First-principles data

Within transition-state theory on PBE0-D3(BJ), the gas-phase reaction SiMe3(OMe) + NH3 → SiMe3(NH2) + MeOH (remark: not checked against measurements; the barrier from the reactants' complex may be much higher) is found to have a log10(k_obs/s⁻¹) under pseudo-first-order conditions, 100 Pa co-reactant, 200 °C of -12.8, a log10(k_obs/s⁻¹) under pseudo-first-order conditions, 100 Pa co-reactant, 300 °C of -10.2 and a log10(k_obs/s⁻¹) under pseudo-first-order conditions, 100 Pa co-reactant, 400 °C of -8.3.
the gas-phase reaction Rh(acnac)3 + NH3 → Rh(NH2)(acnac)2 + Hacnac (acnac: 4-methylamino-3-penten-2-onato) was studied in transition-state theory on PBE0-D3(BJ) (remark: not checked against measurements; the saddle lies below the separated products; the barrier from the reactants' complex may be much higher), where its log10(k_obs/s⁻¹) under pseudo-first-order conditions, 100 Pa co-reactant, 200 °C equals -4.7, its log10(k_obs/s⁻¹) under pseudo-first-order conditions, 100 Pa co-reactant, 300 °C equals -2.0 and its log10(k_obs/s⁻¹) under pseudo-first-order conditions, 100 Pa co-reactant, 400 °C equals -1.4.
the gas-phase reaction Si(nPr)Cl3 + HF → SiFCl3 + C3H8 was studied in transition-state theory on ωB97M-V//PBE0-D3(BJ) (remark: not checked against measurements; the barrier from the reactants' complex may be much higher), where its log10(k_obs/s⁻¹) under pseudo-first-order conditions, 100 Pa co-reactant, 200 °C equals -16.2, its log10(k_obs/s⁻¹) under pseudo-first-order conditions, 100 Pa co-reactant, 300 °C equals -13.0 and its log10(k_obs/s⁻¹) under pseudo-first-order conditions, 100 Pa co-reactant, 400 °C equals -10.7.
the gas-phase reaction Rh(C5Me5)(CO)2 + H2 → RhH(CO)2 + C5Me5H was studied in transition-state theory on ωB97M(2)//PBE0-D3(BJ) (remark: not checked against measurements; the saddle lies below the separated products; oxidative addition wasn't searched), where its log10(k_obs/s⁻¹) under pseudo-first-order conditions, 100 Pa co-reactant, 200 °C equals -15.6, its log10(k_obs/s⁻¹) under pseudo-first-order conditions, 100 Pa co-reactant, 300 °C equals -12.2 and its log10(k_obs/s⁻¹) under pseudo-first-order conditions, 100 Pa co-reactant, 400 °C equals -9.9.